DFT results

gas-phase reaction PHCl2 → PCl2 + H / a collision-limit estimate on r2SCAN-D4//PBE0-D3(BJ) (remark: not checked against measurements) / common logarithm of an upper bound on the high-pressure-limit rate constant in s⁻¹ at 200 °C: -15.2 / common logarithm of an upper bound on the high-pressure-limit rate constant in s⁻¹ at 300 °C: -9.7 / common logarithm of an upper bound on the high-pressure-limit rate constant in s⁻¹ at 400 °C: -5.7
gas-phase dissociative ionization e⁻ + TiCl2(NMe2) → TiCl(NMe2) + Cl⁺ + 2 e⁻ / CCSD(T)//ωB97X-D3(BJ) (remark: not checked against measurements) / 0 K thermochemical limit for the reaction: 17.93 eV
WN in Pm-3m, Si on W's site, rich limits set by the pure elements or spontaneous vacancies, ignoring other compounds / optB86b-vdW on r2SCAN geometries (remark: not checked against measurements) / solution energy of Si under W-rich conditions, relative to bulk Si: 2.34 eV / solution energy of Si under N-rich conditions, relative to bulk Si: 1.25 eV
single Ta adatom on hydroxylated α-Al2O3(0001), with 15.3 bridging OH per nm², no chemical reaction with the support / HSE06+D3(BJ)//r2SCAN+rVV10 (remark: the same calculation in r2SCAN+rVV10 missed its lab check; rests on an intact structure that is metastable against reacting with the surface) / energy gain on adsorption of an isolated atom, E(slab) + E(free atom) − E(adatom/slab): 1.57 eV
gaseous Rh(acac)(cod), name: (acetylacetonato)(1,5-cyclooctadiene)rhodium / ωB97M-V//ωB97X-D3(BJ) (remark: not checked against measurements; the ion is at best metastable) / adiabatic electron affinity: -0.08 eV / VDE of the anion: 0.74 eV
gas-phase dissociative ionization e⁻ + SiF2(OiPr) → SiF(OiPr)⁺ + F + 2 e⁻ / PBE0-D3(BJ)//ωB97X-D3(BJ) (remark: not checked against measurements) / 0 K thermochemical limit for the reaction: 13.56 eV
the reaction CHCHCHCHCHC* → CHCCHCHCHC* + H* on Ru/Si-terminated CsCl-type RuSi(110) / r2SCAN+rVV10//rev-vdW-DF2 (remark: not checked against measurements) / reaction energy E_rxn, non-interacting separate adsorbates: 0.20 eV
heavily As-doped Si₃Ge (P-4m2) with 0.694% substitution on the Si sublattice (2.5×10²⁰ cm⁻³), ordered alloy, periodic array of neutral dopants, site beside 2 Si and 2 Ge, at the undoped r2SCAN lattice, site symmetry mm2 / r2SCAN meta-GGA (remark: the same calculation in HSE06 missed its lab check; another form is close in energy, and other methods may prefer it) / change in the electron optical mass on including SOC (rigid bands of the undoped host filled with as many electrons): 0.0 %
non-crystalline Ga-Zn oxide of metal composition Ga:Zn = 1:1, O atom (neighbours Ga at 1.89 Å (which has 4 O), Ga at 1.94 Å (5 O), Zn at 1.99 Å (3 O), Zn at 2.18 Å (4 O); 2.5 Å from the defect) at an O vacancy (charge 0; the missing O was bonded to 1 Ga and 3 Zn; nearest metals Zn at 1.5 Å, Ga at 1.7 Å, Zn at 1.8 Å, Zn at 2.5 Å and Ga at 3.3 Å) / LAK ΔSCF on r2SCAN geometries (remark: not checked against measurements; a learned potential made the glass) / O 1s chemical shift in binding energy, referenced to the average of all O sites in the defect-free film: 0.23 eV
CuAu-ordered Ga₀.₅Al₀.₅As in P4̄m2, B at the As position, alloy with ordered site occupancies / HSE06 hybrid DFT (remark: a further charge may be stable) / highest stable charge state: 0.00 e / lowest stable charge state: -2 e
cubic Y2O3 in Ia-3, interstitial O, in its lowest form at each charge / r2SCAN meta-GGA (remark: the supercell may bias an open shell's anisotropy; not checked against measurements) / lowest (most negative or least positive) strain derivative of the formation energy among defect orientations, (001) biaxial tension, charge state +1, Fermi level at the valence band maximum: -98 meV/% / maximum dE_f/dε over defect orientations for biaxial tensile strain in the (001) plane, q = +1, EF at the VBM: -42 meV/% / minimum ∂E_form/∂ε over orientations, uniaxial tension along [110] with lateral relaxation, charge state +1, Fermi level at Ev: -75 meV/% / strain coefficient of the formation energy (tension positive) for uniaxial loading along [110] with free lateral relaxation, most positive over orientations, charge +1, Fermi level at EV: -2 meV/%
gaseous Cu(OH)(dmap), name: (1-dimethylamino-2-propoxo)(hydroxo)copper / B2GP-PLYP-D3(BJ)//ωB97X-D3(BJ) (remark: not checked against measurements; the double hybrid and the other functionals disagree) / EA (vertical): 1.63 eV / adiabatic electron affinity (rearranged anion): 2.38 eV / vertical photodetachment energy of the anion in its rearranged form: 3.84 eV
MgO:Be (rock salt, 5 Be_Mg in 16 f.u.), stress-free P1 cell, most stable ordering found, pseudocubic frame with a ≤ b ≤ c / PBEsol on r2SCAN+rVV10 geometries (remark: this method missed its lab check; the rock-salt cell is probably only metastable) / clamped-ion permittivity ε∞,a: 3.16 / ε^∞_bb: 3.16 / cc component of the high-frequency dielectric tensor ε∞: 3.15
interstitial H in amorphous In2O3, 180-atom sample no. 7, Fermi level at the conduction band minimum, against ½H2 / HSE06 (relaxed in HSE06) (remark: a learned potential made the glass; not checked against measurements; corrected for the glass's own relaxation) / formation energy at the most stable site in charge state +1: -1.32 eV
wurtzite BeO in P6₃mc, Y at the Be position / r2SCAN with HSE06 band edges (remark: less sure for a partly filled d or f shell; the host's gap may be too narrow; this method missed its lab check) / ε(0/−1) − Ev: 8.42 eV / Ec − ε(0/−1): 1.15 eV
tetragonal (P42/nmc) HfO₂ co-doped with Al on 3.12% and Sc on 3.12% of the cation sites, with compensating vacancies on 1.56% of the O sites, fully relaxed Hf₃₀AlScO₆₃ supercell, one special quasi-random structure / r2SCAN+rVV10 (remark: the tetragonal cell is distorted, and is tetragonal only on average) / effective number of nearest neighbors of Al: 4.0 / mean bond length around Al: 1.770 angstrom / effective number of nearest neighbors of Hf: 6.7 / mean bond length around Hf: 2.132 angstrom / effective number of nearest neighbors of Sc: 5.9 / mean bond length around Sc: 2.127 angstrom
amorphous indium zinc oxide (2:1 In:Zn) with one O replaced by N, averaged across sites / r2SCAN meta-GGA (remark: a learned potential made the glass; not checked against measurements, and a related check on crystals missed; a single hole may be bound too weakly) / Ec − ε(+1/0): 0.08 eV / Ec − ε(0/−1): 0.07 eV / ε(+1/0) − Ev: 0.77 eV / ε(0/−1) − Ev: 0.78 eV
monoclinic HfO₂, N at the O position complexed with an O vacancy, charge 0, spin 1/2, on the O site with 4 Hf at a mean 2.20 Å and the O site with 3 Hf at a mean 2.08 Å, about C1 symmetry, nucleus: Hf with 6 O at 2.06 to 2.25 Å and 1 N at 2.19 Å, 6.16 Å from the atom with the most spin / HSE06 hybrid DFT (remark: hardly checked against measurements for such a metal; the orbital term is left out, and may be large; the isotropic part lacks core polarization) / isotropic hyperfine coupling constant of ¹⁷⁷Hf: 18.9 MHz / ¹⁷⁷Hf dipolar HFC A_dip (A∥ = A_iso + 2A_dip): 0.85 MHz
aqueous-phase [Zn(C₄H₄O₆)(OH)(H₂O)₄]−, octahedral, singlet, ligand bound by 1 carboxyl O, protonated at alcohol O ×2; ligand, in any protonation state: L-tartrate / B3LYP-D4/C-PCM with 12 explicit outer waters / mean length of the Zn–O bonds to the ligand's carboxyl donors: 2.143 angstrom / mean Zn–O(hydroxido) bond length: 2.029 angstrom / ⟨r(Zn–OH2)⟩: 2.186 angstrom / H-bond count with outer waters (solute as donor): 6 / number of H-bonds accepted from outer-shell waters: 8
cubic zinc-blende AlN with 16.7% of the cations substituted by Ca and 16.7% by Zr, fully relaxed Al₃₂Ca₈Zr₈N₄₈ supercell, one special quasi-random structure / DFT (PBEsol) (remark: not checked against measurements) / energy difference from the wurtzite phase, E − E_wurtzite: 71.2 meV per formula unit
bare TiN(100), MoCl5 adsorbed on a full inhibitor layer of pivalic acid (bound by tBuCOOH → C5H9O2* + ½ H2; 3.9 per nm²), 1.78 nm² cell / transition-state theory on rev-vdW-DF2//r2SCAN+rVV10 (remark: not checked against measurements; each molecule is taken to wait as the bound ion; the adsorbed precursor is ionized, so this holds only at about one per cell; the reference layer relaxed to a lower form; with estimated vibrations) / Arrhenius Ea for molecular desorption at 400 °C: 1.08 eV / log10 k_des (k_des in s⁻¹) for desorption of the intact molecule at 250 °C: 6.4 / log10 k_des (k_des in s⁻¹) for desorption of the intact molecule at 400 °C: 8.7 / log10 k_des (k_des in s⁻¹) for desorption of the intact molecule at 550 °C: 10.2
disordered RuO₂/Ru(0001) with 3.8 OH nm⁻², a stand-in for ruthenium's native oxide, butanethiol adsorbed, supercell area of 1.57 nm² / r2SCAN+rVV10 (remark: one patch of a glass that a learned potential made) / nearest-neighbour distance from the molecule's S to surface Ru: 2.47 angstrom / nearest-neighbour distance from the molecule's H to surface O: 1.93 angstrom / nearest-neighbour distance from the molecule's S to surface H: 2.46 angstrom / adsorbate net charge from Bader analysis: 0.30 e
reaction CpH* → (Cp)* + H* on Mo/N-terminated β-Mo2N(001) / harmonic transition-state theory on rev-vdW-DF2 (remark: this method missed its lab check on barriers) / 200 °C forward rate constant, log10(k/s⁻¹): 2.7 / 300 °C forward rate constant, log10(k/s⁻¹): 4.7 / 400 °C forward rate constant, log10(k/s⁻¹): 6.1 / common logarithm of the rate constant of the back reaction in s⁻¹ per site, at 300 °C and unit coverages: 3.3 / log₁₀ of the surface reaction probability per collision from the gas phase at 300 °C: 0.0
Ta₂V₃Si in P6₃/mmc, r²SCAN geometry / DFT (PBEsol) / vF (Fermi-surface average): 2.98 ×10⁵ m/s